## K3MoO3(PO4) (No. 12)
r²SCAN results
nearest neighbours (P–O): 1.52 Å
nearest neighbours (Mo–O): 1.75 Å
nearest neighbours (K–O): 2.61 Å

## YRh4Sn3 (No. 166)
r²SCAN results
nearest neighbours (Rh–Sn): 2.54 Å
nearest neighbours (Y–Rh): 3.00 Å

## SrZrN2 (No. 122)
r²SCAN results
nearest neighbours (Zr–N): 2.08 Å
nearest neighbours (Sr–N): 2.59 Å

## TlAcO3 (P21/m)
r²SCAN results
nearest neighbours (Tl–O): 2.15 Å
nearest neighbours (Ac–O): 2.49 Å